Computed values

compound, space group, theory, remark, result
Fe9O10, "P-1, No. 2", r2SCAN+U, -, net magnetization 0.32 μB per atom
Lu2(CN2)3, "R-3c, No. 167", Boltzmann equation in r2SCAN, -, "wave-like tunneling fraction of the lattice thermal conductivity at room temperature from the Boltzmann transport equation with r2SCAN 9.05 %; max-to-min anisotropy ratio of the phonon thermal conductivity at room temperature from r²SCAN BTE calculations 1.66; worst-direction phonon thermal conductivity kph at room temperature (Boltzmann transport, r2SCAN) 2.81 W/m-K; average phonon broadening relative to mode frequency at room temperature from the BTE with the r2SCAN functional 2.72 %; κl,avg at room temperature (r²SCAN) 3.42 W/m-K"
Y6In2C, "Fm-3m, No. 225", r²SCAN, the magnetic order is undecided, largest site-resolved magnetic moment 0.06 μB; saturation magnetic polarisation Js 0.05 T; Fermi-level spin polarization magnitude 7 %; E(lowest non-FM order) − E(FM) 3 meV per magnetic atom
TaNi5Zn2, "I4/mmm, No. 139", "Ziman's formula (on r2SCAN's electron-phonon coupling, with PBEsol's spin-orbit correction)", -, "temperature coefficient of the phonon-limited resistivity at room temperature (r2SCAN, with any spin-orbit correction) 0.366 % per K"